Calculated properties

When an arsenic atom occupying an oxygen lattice site in polar orthorhombic ZrO2 (at the 4a Wyckoff position with 3 Zr + 1 O neighbours, average distance 2.23 Å) is calculated with G₀W₀@r²SCAN + r²SCAN relaxation energies (remark: an unsure finite-size correction; the host's gap may be too narrow; not converged with the cell's size; not checked against measurements), the trap level E_t − E_v (+3/+5) is 2.30 eV. When Si (Fd-3m) is measured, the defect level above the valence band is 70 meV (for Pt, double donor, ++/+, approximate). When platinum on a lattice site in diamond cubic Si is calculated with G₀W₀@r²SCAN + r²SCAN relaxation energies (remark: spin-orbit coupling matters here, and is left out; less sure for a partly filled d or f shell; a charge may not be stable; not converged with the cell's size; not checked against measurements), the trap level E_t − E_v (+1/+2) is -0.01 eV.